First-principles data

monocation [Ti(C₆H₄O₂)(H₂O)₄]⁺ in water solution, octahedral, doublet, ligand bound by 2 phenolic O; ligand, in any protonation state: catecholate; B3LYP-D4/C-PCM with no outer waters; phenolic O–Ti bond distance 1.963 angstrom; shortest titanium–water bond length 2.115 angstrom; Ti–H2O bond length (max) 2.143 angstrom